Task: estimate the r2SCAN+rVV10, against HSE06's band edges result for the H_i defect in Cd3 Te4 Zn1 in Pmn21.
Answer: depth of the donor charge transition level from the CBM 0.80 eV, acceptor CTL w.r.t. VBM 0.94 eV, energy separation between the deepest defect level and the nearest band edge 0.80 eV and formation energy of H_i⁺ at the VBM 1.18 eV

Task: estimate the r2SCAN, against HSE06's band edges result for the Na_Cd defect in Cd3 O9 Pb1 Si2 in P21/c.
Answer: depth of the donor charge transition level from the CBM 1.77 eV, acceptor CTL w.r.t. VBM 1.04 eV and energy separation between the deepest defect level and the nearest band edge 1.04 eV

Q: What does r2SCAN, against HSE06's band edges give for interstitial H in Ag3TaTe3Se in R3m?
A: The depth of the donor charge transition level from the CBM is 1.39 eV, the acceptor CTL w.r.t. VBM is 0.70 eV, the energy separation between the deepest defect level and the nearest band edge is 0.70 eV and the formation energy of H_i⁺ at the VBM is 1.55 eV.

Task: estimate the r2SCAN+rVV10, against HSE06's band edges result for the H_i defect in S2 Sb1 in C2/m.
Answer: depth of the donor charge transition level from the CBM 1.01 eV, acceptor CTL w.r.t. VBM 0.71 eV, energy separation between the deepest defect level and the nearest band edge 0.71 eV and formation energy of H_i⁺ at the VBM 0.46 eV

Task: estimate the a hydrogen-like model (on r2SCAN+rVV10's band mass) result for the Li_i defect in gamma-InSe (remark: a hydrogen-like estimate).
Answer: depth of the donor charge transition level from the CBM 0.02 eV and energy separation between the deepest defect level and the nearest band edge 0.02 eV

Q: What does r2SCAN, against HSE06's band edges give for Li on Be's site in MgBeHfS4 in Pnma?
A: The depth of the donor charge transition level from the CBM is 2.06 eV, the acceptor CTL w.r.t. VBM is 0.44 eV and the energy separation between the deepest defect level and the nearest band edge is 0.44 eV.

Task: estimate the r2SCAN+rVV10, against HSE06's band edges result for the Ge_N defect in wurtzite-derived ZnSiN2.
Answer: depth of the donor charge transition level from the CBM 2.77 eV, acceptor CTL w.r.t. VBM 2.96 eV, energy separation between the deepest defect level and the nearest band edge 2.14 eV, defect emission peak energy 2.46 eV and classical capture barrier 3.07 eV

Q: What does r2SCAN, against HSE06's band edges give for interstitial H in half-Heusler TiIrSb in F-43m?
A: The depth of the donor charge transition level from the CBM is 0.54 eV, the acceptor CTL w.r.t. VBM is 1.15 eV, the energy separation between the deepest defect level and the nearest band edge is 0.54 eV and the formation energy of H_i⁺ at the VBM is 0.87 eV.

Task: estimate the r2SCAN+rVV10, against HSE06's band edges result for the H_i defect in Be7 Hg1 Te8 in Cm.
Answer: depth of the donor charge transition level from the CBM 1.68 eV, acceptor CTL w.r.t. VBM 0.42 eV, energy separation between the deepest defect level and the nearest band edge 0.42 eV and formation energy of H_i⁺ at the VBM 1.61 eV

Task: estimate the r2SCAN, against HSE06's band edges result for interstitial H in HgBeTe2 in I-42d.
Answer: depth of the donor charge transition level from the CBM 0.84 eV, acceptor CTL w.r.t. VBM 1.00 eV, energy separation between the deepest defect level and the nearest band edge 0.84 eV and formation energy of H_i⁺ at the VBM 1.05 eV

Task: estimate the r2SCAN+rVV10, against HSE06's band edges result for Se on Br's site in HgZnBr4 in I-4.
Answer: depth of the donor charge transition level from the CBM 2.06 eV, acceptor CTL w.r.t. VBM 1.80 eV, energy separation between the deepest defect level and the nearest band edge 1.39 eV, peak position of the acceptor luminescence band 1.41 eV and classical capture barrier 1.26 eV

Q: What does r2SCAN, against HSE06's band edges give for the H_i defect in Ba1 O4 Tm2 in Cmcm (remark: 4f levels left out)?
A: The depth of the donor charge transition level from the CBM is 0.67 eV, the acceptor CTL w.r.t. VBM is 3.75 eV, the energy separation between the deepest defect level and the nearest band edge is 0.67 eV and the formation energy of interstitial H⁺ with the Fermi level at the valence band maximum (H2 gas reference) is -2.32 eV.